Within DFT-r2SCAN, a Ga atom (bonded to 4 O; 3.78 Å from the defect) at an O vacancy (charge +2; the missing O was bonded to 1 In and 2 Ga; nearest metals Ga at 2.2 Å, In at 2.5 Å, Ga at 2.7 Å, Ga at 3.2 Å and In at 3.7 Å) in a-InGaZnO4 (cooling rate 3 K/ps) (remark: not checked against measurements; a learned potential made the glass; includes a lasting rearrangement of the glass; without the cell's charged background, about 0.2 eV higher per unit of positive charge; with the core hole its sign may differ) is found to have an initial-state Ga 1s binding-energy shift (relative to its element's mean in the defect-free film) of 0.38 eV and an initial-state Ga 1s binding-energy shift (relative to the same atom without the defect) of 0.22 eV.